Relaxed structures from a DFT study of randomly placed W atoms on Mo sites in Mo (Im-3m); 25.0 per 100 lattice sites

They can include metastable forms, forms that only their symmetry keeps from distorting, and reference structures, such as a clean host or a free molecule. Many lattices were held, and may come from another functional. Learned potentials proposed many of the starting structures, and made any amorphous part.

A periodic cell (150 Mo and 50 W atoms), relaxed in PBEsol with the lattice free:
200
Lattice="-3.131 -6.2518 -12.5115 3.1306 -12.5 6.2541 -14.0896 -1.5625 4.6917" pbc="T T T"
W -4.701 -7.813 -10.947
Mo -6.262 -9.38 -9.383
W -3.133 -9.383 -9.385
Mo -6.265 -6.245 -9.387
Mo -3.131 -6.25 -9.388
Mo -1.567 -14.059 -7.823
Mo -7.827 -10.942 -7.823
Mo -4.697 -10.945 -7.82
Mo -1.563 -10.942 -7.818
Mo -14.087 -7.814 -7.818
W -10.959 -7.814 -7.819
Mo -7.828 -7.813 -7.822
Mo -4.696 -7.814 -7.821
Mo -4.695 -4.684 -7.822
Mo -6.266 -15.627 -6.263
Mo -3.134 -15.625 -6.258
Mo -12.525 -12.504 -6.261
Mo -9.393 -12.499 -6.258
Mo -6.262 -12.498 -6.259
Mo -3.13 -12.501 -6.255
W -15.659 -9.378 -6.26
Mo -12.526 -9.38 -6.26
Mo -9.393 -9.379 -6.26
W -6.266 -9.377 -6.257
Mo -3.132 -9.377 -6.258
Mo -12.521 -6.251 -6.254
Mo -9.39 -6.254 -6.258
W -6.266 -6.252 -6.261
W -3.126 -6.248 -6.258
Mo -7.831 -17.189 -4.694
Mo -4.696 -17.186 -4.697
Mo -1.566 -17.186 -4.692
Mo -14.086 -14.066 -4.695
W -10.957 -14.063 -4.696
W -7.828 -14.064 -4.696
W -4.701 -14.064 -4.697
Mo -1.566 -14.065 -4.696
Mo -14.091 -10.941 -4.695
Mo -10.961 -10.94 -4.695
Mo -7.83 -10.937 -4.696
Mo -4.696 -10.933 -4.694
Mo -1.563 -10.938 -4.695
Mo -14.091 -7.813 -4.699
Mo -10.955 -7.819 -4.694
Mo -7.826 -7.818 -4.692
W -4.697 -7.815 -4.69
Mo -1.564 -7.814 -4.696
Mo -7.826 -4.693 -4.691
W -4.693 -4.691 -4.689
Mo -1.566 -4.683 -4.688
Mo -9.393 -18.75 -3.126
Mo -6.262 -18.748 -3.131
Mo -12.526 -15.626 -3.132
W -9.393 -15.628 -3.123
Mo -6.265 -15.632 -3.132
Mo -3.135 -15.626 -3.133
Mo 0 -15.627 -3.134
Mo -12.524 -12.497 -3.129
W -9.393 -12.497 -3.126
Mo -6.265 -12.498 -3.13
W -3.133 -12.501 -3.132
Mo 0.001 -12.5 -3.136
W -15.651 -9.379 -3.132
W -12.527 -9.377 -3.13
Mo -9.394 -9.38 -3.128
Mo -6.266 -9.376 -3.128
Mo -3.128 -9.376 -3.127
W -12.526 -6.254 -3.132
Mo -9.388 -6.258 -3.131
Mo -6.264 -6.254 -3.123
W -3.123 -6.254 -3.123
Mo -15.657 -6.249 -3.135
W -6.265 -3.125 -3.124
Mo -3.13 -3.128 -3.123
Mo -14.093 -17.186 -1.566
Mo -10.961 -17.191 -1.562
Mo -7.825 -17.194 -1.559
Mo -4.696 -17.187 -1.567
W -14.088 -14.064 -1.567
Mo -10.96 -14.061 -1.563
W -7.824 -14.065 -1.56
W -4.701 -14.067 -1.566
Mo -1.563 -14.065 -1.569
Mo -14.088 -10.942 -1.565
Mo -10.957 -10.933 -1.562
Mo -7.825 -10.936 -1.561
W -4.697 -10.935 -1.562
W -1.56 -10.94 -1.565
Mo -14.092 -7.813 -1.567
W -10.954 -7.814 -1.564
Mo -7.826 -7.815 -1.564
Mo -4.696 -7.814 -1.563
Mo -1.558 -7.812 -1.562
Mo -14.094 -4.684 -1.569
W -10.955 -4.692 -1.569
Mo -7.827 -4.69 -1.563
Mo -4.696 -4.691 -1.562
Mo -1.565 -4.689 -1.56
Mo -1.57 -1.566 -1.559
Mo -12.528 -18.751 -0.007
Mo -12.528 -15.626 -0.003
W -9.395 -15.627 0.002
Mo -6.262 -15.63 0.002
W -3.133 -15.626 0
W 0.006 -15.625 -0.006
Mo -12.523 -12.498 -0.002
Mo -9.392 -12.498 0
Mo -6.265 -12.499 0.003
W -3.13 -12.504 0.002
Mo 0.003 -12.505 -0.002
Mo -12.524 -9.372 -0.001
Mo -9.385 -9.376 0.003
Mo -6.264 -9.372 0
W -3.129 -9.374 0.005
Mo 0.001 -9.374 0
Mo -6.264 -6.252 0.001
Mo -3.132 -6.255 -0.001
W -12.532 -6.245 0.001
Mo -9.389 -6.249 0.001
Mo 0 -6.248 0.001
W -9.392 -3.127 0.004
Mo -6.264 -3.126 -0.001
Mo -3.135 -3.13 0.001
Mo -0.003 -3.127 0.001
Mo -10.962 -17.19 1.558
Mo -7.822 -17.192 1.563
Mo -10.961 -14.061 1.563
Mo -7.829 -14.064 1.562
Mo -4.699 -14.064 1.567
Mo -1.559 -14.07 1.565
Mo 1.564 -14.063 1.565
W -14.086 -10.937 1.558
Mo -10.956 -10.939 1.564
Mo -7.827 -10.94 1.567
W -4.7 -10.936 1.567
Mo -1.561 -10.94 1.565
W 1.56 -10.94 1.562
Mo -14.09 -7.81 1.564
W -10.957 -7.81 1.561
Mo -7.826 -7.81 1.568
Mo -4.7 -7.809 1.565
Mo -1.564 -7.807 1.567
Mo -14.094 -4.684 1.57
Mo -10.959 -4.69 1.567
Mo -7.823 -4.689 1.566
Mo -4.695 -4.693 1.561
Mo -1.569 -4.691 1.563
W -7.824 -1.558 1.568
W -4.692 -1.561 1.564
Mo -12.528 -15.624 3.121
W -9.396 -15.627 3.117
Mo -6.26 -15.627 3.126
Mo -12.529 -12.501 3.124
Mo -9.394 -12.503 3.123
Mo -6.264 -12.501 3.126
Mo -3.129 -12.501 3.127
Mo 0.002 -12.502 3.13
W -12.523 -9.373 3.127
W -9.392 -9.377 3.129
Mo -6.266 -9.375 3.13
Mo -3.133 -9.373 3.128
Mo -0.001 -9.369 3.126
Mo -3.133 -6.252 3.127
Mo -12.527 -6.249 3.127
Mo -9.391 -6.248 3.13
Mo -6.262 -6.248 3.129
Mo 0.002 -6.248 3.128
Mo -12.523 -3.127 3.132
Mo -9.39 -3.127 3.129
Mo -6.26 -3.126 3.126
Mo -10.96 -14.063 4.689
Mo -7.827 -14.065 4.686
W -4.699 -14.059 4.693
Mo -1.566 -14.061 4.691
Mo -10.96 -10.942 4.69
Mo -7.827 -10.943 4.692
Mo -4.697 -10.938 4.686
W -1.564 -10.935 4.686
Mo 1.562 -10.934 4.691
Mo -10.959 -7.811 4.688
Mo -7.826 -7.811 4.693
Mo -4.698 -7.812 4.69
Mo -1.565 -7.811 4.691
Mo -10.958 -4.688 4.689
Mo -7.827 -4.686 4.691
W -9.394 -9.379 6.25
W -9.393 -15.626 6.253
W -9.394 -12.502 6.257
Mo -6.263 -12.501 6.254
Mo -3.131 -12.495 6.253
Mo -0.002 -12.497 6.255
Mo 3.128 -12.497 6.253
Mo -12.526 -9.373 6.254
Mo -6.262 -9.379 6.255
Mo -12.524 -6.253 6.253
W -10.963 -14.066 7.822
Mo -7.828 -14.062 7.823
Mo -10.962 -10.939 7.817
Mo -7.829 -10.937 7.82
W -9.394 -12.498 9.385

A periodic cell (150 Mo and 50 W atoms), relaxed in PBEsol with the lattice free:
200
Lattice="0.0075 -6.2446 -12.5047 -12.5059 -6.2514 3.1371 -6.2605 12.5222 -6.2652" pbc="T T T"
W -7.819 4.717 -17.2
Mo -6.253 0.017 -15.63
Mo -3.121 0.018 -15.634
Mo -6.253 3.146 -15.64
Mo -12.504 3.153 -15.636
Mo -9.379 3.151 -15.635
Mo -6.253 6.28 -15.642
Mo -7.816 -1.552 -14.07
Mo -17.194 -1.541 -14.068
W -14.063 -1.547 -14.075
Mo -10.941 -1.549 -14.072
Mo -4.687 -1.548 -14.069
Mo -17.194 1.59 -14.072
Mo -14.069 1.583 -14.073
W -10.943 1.579 -14.074
Mo -7.816 1.58 -14.074
Mo -4.688 1.581 -14.074
Mo -10.945 4.716 -14.077
W -7.814 4.715 -14.079
W -4.692 4.708 -14.075
W -12.498 -6.234 -12.495
Mo -9.379 -6.235 -12.5
Mo -3.123 -6.241 -12.503
Mo 0.005 -6.244 -12.502
W -15.632 -3.109 -12.503
Mo -12.502 -3.11 -12.502
Mo -9.378 -3.111 -12.506
Mo -6.253 -3.116 -12.507
Mo -3.122 -3.121 -12.507
W -15.634 0.023 -12.508
Mo -12.504 0.016 -12.511
Mo -9.376 0.013 -12.511
W -6.254 0.016 -12.508
Mo -3.128 0.013 -12.511
Mo -15.635 3.148 -12.512
W -12.511 3.149 -12.515
Mo -9.379 3.148 -12.514
Mo -6.253 3.142 -12.513
Mo -9.385 6.28 -12.518
Mo -6.253 6.273 -12.515
W -10.943 4.712 -10.952
W -7.819 4.712 -10.953
W -7.821 7.836 -10.95
Mo -14.062 -7.801 -10.93
Mo -10.936 -7.806 -10.933
W -7.813 -7.799 -10.937
Mo -4.684 -7.8 -10.935
Mo -14.067 -4.673 -10.936
Mo -10.939 -4.672 -10.935
Mo -7.816 -4.676 -10.937
Mo -4.688 -4.679 -10.942
Mo -1.558 -4.683 -10.941
Mo -7.813 -1.552 -10.942
W -4.686 -1.554 -10.947
W -1.562 -1.557 -10.945
Mo -14.071 -1.546 -10.944
Mo -10.94 -1.548 -10.943
Mo -17.192 1.588 -10.943
Mo -14.071 1.582 -10.947
W -10.942 1.576 -10.95
Mo -7.815 1.581 -10.947
Mo -4.689 1.579 -10.947
Mo -14.074 4.712 -10.949
Mo -4.69 4.703 -10.949
Mo -12.5 -9.371 -9.37
Mo -9.374 -9.37 -9.372
Mo -12.505 -6.239 -9.374
Mo -9.376 -6.24 -9.374
Mo -6.248 -6.238 -9.377
Mo -3.121 -6.243 -9.376
Mo -15.632 -3.11 -9.374
W -12.506 -3.107 -9.374
Mo -9.379 -3.11 -9.378
Mo -6.252 -3.116 -9.38
Mo -3.123 -3.124 -9.379
Mo -15.634 0.018 -9.377
Mo -12.508 0.012 -9.378
Mo -9.376 0.014 -9.382
W -6.25 0.017 -9.382
Mo -3.123 0.013 -9.383
Mo -15.634 3.145 -9.382
W -12.509 3.142 -9.386
W -9.38 3.145 -9.381
Mo -6.255 3.144 -9.385
Mo -3.127 3.141 -9.386
Mo -12.508 6.273 -9.383
Mo -9.383 6.27 -9.386
Mo -6.254 6.268 -9.387
W -6.26 9.402 -9.388
Mo -10.941 -7.809 -7.81
Mo -7.814 -7.808 -7.816
Mo -14.069 -4.674 -7.812
Mo -10.941 -4.675 -7.812
Mo -7.813 -4.679 -7.813
Mo -4.693 -4.684 -7.815
Mo -1.559 -4.682 -7.815
Mo -7.813 -1.552 -7.815
Mo -4.69 -1.553 -7.819
W -1.56 -1.557 -7.817
Mo -14.071 -1.549 -7.813
Mo -10.941 -1.548 -7.814
W -17.194 1.581 -7.816
Mo -14.071 1.58 -7.817
W -10.944 1.571 -7.817
Mo -7.816 1.576 -7.816
Mo -4.689 1.581 -7.821
Mo -17.198 4.711 -7.818
W -14.071 4.71 -7.819
Mo -10.946 4.704 -7.819
Mo -7.817 4.701 -7.823
Mo -4.691 4.702 -7.824
W -10.943 7.831 -7.819
Mo -7.824 7.831 -7.822
Mo -6.252 -6.245 -6.251
W -9.374 -3.114 -6.251
W -3.13 -3.123 -6.252
Mo -15.631 0.015 -6.254
W -6.251 0.013 -6.257
Mo -3.127 0.009 -6.256
Mo -15.633 3.148 -6.254
Mo -12.509 3.14 -6.256
Mo -9.382 3.138 -6.255
Mo -6.254 3.139 -6.256
Mo -3.125 3.134 -6.256
W -15.633 6.276 -6.257
Mo -12.508 6.271 -6.255
Mo -9.381 6.263 -6.256
W -6.257 6.264 -6.259
Mo -9.389 9.399 -6.261
W -6.264 9.393 -6.263
Mo -12.498 -9.372 -6.242
W -12.503 -6.245 -6.248
W -9.377 -6.248 -6.249
Mo -12.506 -3.114 -6.249
Mo -6.25 -3.118 -6.248
Mo -12.508 0.012 -6.25
Mo -9.378 0.008 -6.249
Mo -10.937 -7.811 -4.679
Mo -14.067 -4.678 -4.685
W -10.937 -4.681 -4.68
W -7.812 -4.682 -4.683
Mo -4.691 -4.686 -4.682
Mo -14.07 -1.553 -4.687
Mo -10.944 -1.552 -4.687
Mo -7.813 -1.554 -4.683
Mo -4.688 -1.553 -4.689
W -1.565 -1.554 -4.694
W -17.196 1.582 -4.693
Mo -14.07 1.576 -4.691
Mo -10.945 1.573 -4.694
Mo -7.818 1.574 -4.691
Mo -4.691 1.572 -4.692
Mo -1.565 1.567 -4.691
W -17.198 4.713 -4.687
Mo -14.071 4.705 -4.692
Mo -10.943 4.699 -4.695
Mo -7.815 4.699 -4.694
W -4.691 4.696 -4.689
Mo -14.074 7.838 -4.693
W -10.944 7.829 -4.692
W -7.826 7.829 -4.694
Mo -4.698 7.824 -4.698
Mo -12.501 -9.372 -3.114
Mo -12.504 -6.243 -3.12
Mo -9.376 -6.248 -3.116
W -12.506 -3.118 -3.121
Mo -9.38 -3.115 -3.12
Mo -6.249 -3.121 -3.118
Mo -3.127 -3.121 -3.126
W -15.635 0.013 -3.127
Mo -12.51 0.011 -3.124
Mo -9.385 0.013 -3.126
Mo -6.256 0.008 -3.13
Mo -3.127 0.008 -3.126
Mo -15.635 3.139 -3.126
Mo -12.506 3.136 -3.132
Mo -9.382 3.136 -3.132
Mo -6.255 3.131 -3.126
W -3.127 3.127 -3.12
Mo -15.635 6.27 -3.13
Mo -12.508 6.263 -3.132
Mo -9.385 6.259 -3.129
Mo -10.941 -4.683 -1.555
Mo -7.81 -4.685 -1.559
W -14.073 -1.553 -1.554
Mo -10.947 -1.552 -1.559
W -7.82 -1.553 -1.559
Mo -4.69 -1.558 -1.564
Mo -1.567 -1.556 -1.562
Mo -14.072 1.575 -1.561
Mo -10.947 1.577 -1.565
Mo -7.822 1.569 -1.565
Mo -4.691 1.563 -1.564
Mo -1.561 1.564 -1.562
Mo -12.502 -6.246 0.008
Mo -12.505 -3.12 0.008
Mo -9.379 -3.122 0.005
W -6.25 -3.122 0.006
Mo -6.257 0.006 -0.001
W -10.943 -4.688 1.574

A periodic cell (150 Mo and 50 W atoms), relaxed in PBEsol with the lattice free:
200
Lattice="0.0004 12.5122 6.2561 -0.0005 6.2561 -12.5122 -15.6426 -0.0001 -0.0007" pbc="T T T"
Mo -3.129 6.256 -12.511
Mo -14.078 7.821 -10.951
Mo -10.952 7.816 -10.951
Mo -7.822 7.82 -10.947
W -4.697 7.82 -10.948
Mo -1.564 7.824 -10.947
W -15.64 6.254 -9.391
Mo -12.516 6.256 -9.385
Mo -9.385 6.254 -9.384
Mo -6.258 6.255 -9.384
Mo -3.131 6.256 -9.384
Mo -15.64 9.385 -9.383
Mo -12.512 9.383 -9.388
Mo -9.384 9.381 -9.387
Mo -6.263 9.383 -9.382
W -3.132 9.388 -9.383
Mo -6.264 12.514 -9.38
W -3.13 12.509 -9.383
Mo -14.081 4.693 -7.82
W -10.949 4.696 -7.819
Mo -7.816 4.695 -7.821
Mo -4.696 4.695 -7.82
W -1.569 4.692 -7.818
W -14.079 7.82 -7.82
Mo -10.951 7.821 -7.821
Mo -7.82 7.819 -7.821
Mo -4.694 7.819 -7.821
W -1.563 7.817 -7.815
Mo -14.074 10.945 -7.819
W -10.946 10.945 -7.824
Mo -4.698 10.95 -7.818
Mo -1.562 10.947 -7.818
Mo -7.826 10.951 -7.821
Mo -14.075 14.074 -7.818
Mo -10.95 14.075 -7.822
Mo -7.823 14.08 -7.821
Mo -4.696 14.076 -7.817
W -1.561 14.073 -7.817
Mo -12.518 3.133 -6.253
Mo -9.385 3.132 -6.256
Mo -6.255 3.13 -6.256
Mo -3.13 3.129 -6.255
Mo -0.001 3.127 -6.254
Mo -12.512 6.258 -6.256
Mo -9.385 6.258 -6.259
Mo -6.257 6.258 -6.259
Mo -3.133 6.255 -6.253
Mo 0 6.254 -6.255
Mo -12.514 9.383 -6.257
Mo -9.383 9.379 -6.261
Mo -6.257 9.383 -6.258
Mo -3.129 9.386 -6.255
W -12.513 12.511 -6.255
Mo -9.382 12.513 -6.258
Mo -6.26 12.513 -6.257
Mo -3.13 12.512 -6.253
Mo 0.001 12.51 -6.251
Mo -12.511 15.639 -6.258
Mo -9.383 15.642 -6.257
Mo -6.258 15.639 -6.256
Mo -3.132 15.64 -6.252
Mo 0 15.642 -6.254
Mo -6.258 18.764 -6.254
W 0 9.387 -6.249
Mo -14.079 4.693 -4.688
W -10.951 4.696 -4.691
Mo -7.819 4.699 -4.695
Mo -4.694 4.695 -4.692
Mo -1.565 4.69 -4.69
Mo -14.076 7.823 -4.693
Mo -10.949 7.819 -4.694
Mo -7.818 7.819 -4.694
Mo -4.695 7.822 -4.694
Mo -1.567 7.819 -4.688
Mo -14.078 10.948 -4.691
Mo -10.944 10.944 -4.698
Mo -7.819 10.947 -4.693
Mo -1.568 10.948 -4.691
W -4.695 10.95 -4.692
W -14.082 14.079 -4.695
Mo -10.947 14.079 -4.693
Mo -7.819 14.075 -4.691
W -4.696 14.075 -4.69
Mo -1.566 14.077 -4.694
Mo -14.073 17.204 -4.698
W -10.951 17.206 -4.691
Mo -7.824 17.203 -4.692
Mo -4.697 17.203 -4.69
Mo -1.564 17.206 -4.693
Mo -12.515 3.13 -3.13
Mo -9.385 3.132 -3.128
W -6.258 3.134 -3.131
Mo -3.13 3.126 -3.129
Mo 0.001 3.128 -3.13
W -15.639 6.255 -3.131
Mo -12.517 6.259 -3.128
Mo -9.387 6.262 -3.131
Mo -6.256 6.255 -3.133
Mo -3.127 6.255 -3.129
Mo -12.512 9.382 -3.129
W -9.384 9.382 -3.131
Mo -6.256 9.38 -3.129
Mo -3.13 9.386 -3.13
Mo -0.001 9.383 -3.129
W -12.512 12.51 -3.134
W -9.383 12.51 -3.127
Mo -6.255 12.512 -3.127
Mo -3.128 12.514 -3.128
Mo -0.002 12.512 -3.126
Mo -12.515 15.643 -3.128
W -9.38 15.639 -3.128
Mo -6.256 15.642 -3.127
Mo -3.132 15.642 -3.13
Mo -0.002 15.644 -3.13
Mo -14.079 1.566 -1.564
Mo -10.952 1.566 -1.566
W -7.824 1.56 -1.565
W -4.693 1.563 -1.563
Mo -1.56 1.565 -1.565
Mo -14.077 4.691 -1.562
W -10.954 4.698 -1.565
Mo -7.824 4.697 -1.563
Mo -4.695 4.692 -1.565
Mo -1.56 4.689 -1.568
Mo -14.077 7.825 -1.565
Mo -10.949 7.822 -1.563
Mo -7.82 7.817 -1.566
Mo -4.694 7.816 -1.57
W -1.564 7.822 -1.565
W -14.075 10.945 -1.564
Mo -10.949 10.943 -1.566
Mo -7.822 10.942 -1.565
Mo -4.694 10.945 -1.566
Mo -1.564 10.949 -1.564
W -14.081 14.076 -1.567
W -10.952 14.078 -1.56
Mo -7.818 14.074 -1.563
Mo -4.693 14.078 -1.564
W -1.565 14.083 -1.565
W -15.639 0.002 0.001
Mo -12.515 0 -0.004
Mo -9.388 0.001 -0.003
Mo -15.637 3.125 -0.003
Mo -12.512 3.129 -0.001
W -9.387 3.129 0.003
Mo -6.264 3.128 -0.002
W -3.127 3.129 -0.001
Mo -15.636 6.255 -0.007
Mo -12.515 6.258 0.003
Mo -9.387 6.257 0.003
Mo -6.262 6.259 -0.002
W -3.13 6.251 -0.004
Mo -15.64 9.388 -0.002
Mo -12.511 9.382 0.003
Mo -9.385 9.379 0.001
W -6.258 9.38 -0.003
Mo -3.131 9.383 -0.005
Mo -12.516 12.512 0.002
W -9.386 12.507 0.001
Mo -6.255 12.509 -0.001
Mo -3.127 12.511 -0.003
W -0.001 12.513 0.007
Mo -14.077 4.689 1.562
Mo -10.949 4.692 1.563
Mo -7.821 4.696 1.567
W -4.703 4.691 1.566
Mo -1.562 4.691 1.562
Mo -14.073 7.82 1.564
Mo -10.951 7.823 1.566
Mo -7.824 7.82 1.563
Mo -4.696 7.815 1.562
W -1.56 7.817 1.558
Mo -14.074 10.948 1.564
Mo -10.952 10.946 1.566
Mo -7.822 10.943 1.562
W -4.693 10.947 1.558
Mo -1.564 10.947 1.565
Mo -14.079 14.076 1.568
W -10.95 14.078 1.565
W -7.82 14.076 1.561
W -4.693 14.075 1.561
Mo -1.565 14.078 1.566
W -15.635 6.253 3.126
Mo -12.513 6.256 3.128
Mo -9.384 6.257 3.129
W -15.637 9.383 3.127
Mo -12.513 9.385 3.128
Mo -9.388 9.384 3.13
Mo -6.259 9.384 3.127
W -3.129 9.38 3.128
Mo -12.512 12.513 3.127
Mo -9.388 12.51 3.126
Mo -6.258 12.512 3.127
Mo -3.129 12.51 3.127
Mo 0.002 12.513 3.131
Mo -10.951 10.947 4.694
W -7.823 10.945 4.692
W -4.694 10.947 4.691
W -1.564 10.949 4.695
Mo -14.076 10.95 4.688
